DFT results

At the DD-r2SCAN level, La on Hf's site next to interstitial Li in monoclinic HfO2 [P21/c] (in its lowest form at each charge) (remark: the supercell may bias an open shell's anisotropy; not checked against measurements) shows a lowest principal value of the elastic dipole (positive if it expands the crystal) (charge +1, Fermi level at the valence band top) of 17.5 eV, a middle principal value of the elastic dipole (positive if it expands the crystal) (charge +1, Fermi level at the valence band top) of 27.4 eV and a highest principal value of the elastic dipole (positive if it expands the crystal) (charge +1, Fermi level at the valence band top) of 35.0 eV.